Simulation summary

[r²SCAN] MgK2Cl2I2 (I4/mmm, tetragonal), at a pressure of 1 GPa: optical transition energy (median) = 8.719 eV
[DSH] Na2TeF6 (P-31m, trigonal), P-31m-ordered, unlike-pair fraction 67%: optical transition energy (median) = 12.71 eV
[PBEsol] Hf2La2O5Se2 (I4/mmm, tetragonal): optical transition energy (median) = 6.302 eV
[HSE06+BSE] Li9NTe3 (Pm-3m): optical transition energy (median) = 4.739 eV
[r²SCAN] zinc-blende SnTe: optical transition energy (median) = 2.808 eV, E − E(NiAs-type) = 246.6 meV/atom
[SCAN+rVV10] HSbTe2 (C2/m, monoclinic): optical transition energy (median) = 2.656 eV
[PBEsol] Bi3Ba4LiO12 (Im-3m, cubic), lattice parameters set to LiBa4Ta3O12 values: optical transition energy (median) = 7.253 eV
[BEEF-vdW] CaSnO3 (R-3): optical transition energy (median) = 8.773 eV
[r²SCAN] TaBiBa2O6 (C2/m, monoclinic), +0.75% axial strain in the [001] direction: optical transition energy (median) = 7.049 eV, strain energy E_s = 0.423 meV/atom, applied uniaxial stress (σ > 0 for tension) = 1.273 GPa
[r²SCAN] trirutile Ta2ZnO6, ε_biax = +0.5% in the (100) plane: optical transition energy (median) = 7.172 eV, strain energy E_s = 0.489 meV/atom, ⟨σ_∥⟩ (tension positive) = 1.444 GPa
[PBEsol] SiC2N4 (Pn-3m, cubic), ε_biax = +2.4% in the (111) plane: optical transition energy (median) = 6.033 eV, strain energy E_s = 0.478 meV/atom, ⟨σ_∥⟩ (tension positive) = 0.390 GPa
[PBEsol] chalcopyrite AgAlSe2 (I-42d), +0.8% uniaxial strain along [110]: optical transition energy (median) = 4.905 eV, strain energy E_s = 0.260 meV/atom, applied uniaxial stress (σ > 0 for tension) = 0.441 GPa
[PBEsol] Cu3KRb2Sb2 (R-3m, rhombohedral): optical transition energy (median) = 2.981 eV
[mBEEF] foordite (Nb2SnO6): optical transition energy (median) = 6.029 eV
[TASK] Mg3BN3 (P4/mmm), +2% biaxial strain in the (001) plane: optical transition energy (median) = 9.127 eV
[HSE06+BSE] CdMgSe2 (Amm2, orthorhombic), +1% biaxial (100) strain at constant perpendicular cell length: optical transition energy (median) = 5.109 eV